Rh5GaB2 (#71) was studied in r²SCAN, where its B quadrupolar coupling magnitude equals 0.360 MHz and its highest nuclear quadrupole resonance frequency of boron equals 0.180 MHz.
NdPd2Ge2 (I4/mmm) was studied in r²SCAN, where its real part of the relative permittivity at 633 nm equals -2.9 and its imaginary part of the relative permittivity at 633 nm equals 8.3.
Mg2FeAsO6 (#146) was studied in r2SCAN+U, where its ΔE to next VB (same spin) equals 0.01 eV.
CsAgAl2Br8 (#147) was studied in r2SCAN+rVV10, where its average electron effective mass equals 0.38 m0.
Y3Au (Pnma) was studied in r²SCAN (remark: metallic, and in good metals electrons carry most of the heat), where its bulk modulus divided by modulus of rigidity equals 2.41, its compressional wave velocity equals 3.48 km s⁻¹, its speed of sound (transverse waves) equals 1.80 km s⁻¹, its Debye velocity equals 2.01 km s⁻¹, its Debye temperature (ΘD) equals 195 K and its minimum lattice thermal conductivity equals 0.42 W/m·K.
SrPtF6 (#163) was studied in r²SCAN, where its per-atom electron population of the occupied Pt(5d) states equals 7.3, its occupied Pt 5d band center relative to the valence band maximum equals -3.12 eV, its per-atom electron population of the occupied F(2p) states equals 5.6 and its occupied F 2p band center relative to the valence band maximum equals -3.36 eV.
The 119Sn Mössbauer spectrum of Sn3Sb2As (#139) was studied in r2SCAN+rVV10, where its average Mössbauer isomer shift (IS) referenced to CaSnO3 or SnO2 equals 2.52 mm/s.
Within r²SCAN, tetragonal double perovskite Ba2HoTaO6 is found to have a Bader volume averaged over Ba sites of 22.7 Å^3, a Bader volume averaged over Ho sites of 12.5 Å^3, a Bader volume averaged over Ta sites of 8.9 Å^3 and a Bader volume averaged over O sites of 13.8 Å^3.